According to PBEsol, a (010)-oriented surface of Cs2BeO2 (space group C2/m) (11.7 Å thick layer) has an E_vac − E_CBM of 1.1 eV.

At the HISS level, Va_Pb[0] in a sheet of PbZnTe2 (supercell of 36 atoms) (remark: doubtful) shows an E_vac − E_CBM of 5.5 eV.

At the r2SCAN level, the (110) surface of Fr2NaFeCl6 (space group Fm-3m) (11.0 Å film) shows an E_vac − E_CBM of 5.6 eV.

At the HSEsol level, the (100) surface of Ba2SrFeO6 (space group I4/m) (5.9 Å film) (remark: doubtful: this k-mesh is coarse for a metal) shows an E_vac − E_CBM of 3.6 eV.